DFT results

monoclinic Ba-In-Bi compound BaIn3Bi2 (space group C2/m, no. 12) by r2SCAN+rVV10 => ρλ product along the least favorable axis 41.1 ×10⁻¹⁶ Ω m²
tetragonal Cu-Ag compound CuAg2 (space group P4/nmm, no. 129) by r²SCAN => ε″ (interband, 0.5 eV) 16, ε″ (interband, 0.75 eV) 7.6, ε″ (interband, 1 eV) 6.1, ε″ (interband, 1.25 eV) 2.2, ε″ (interband, 1.5 eV) 1.1, ε″ (interband, 2 eV) 2.1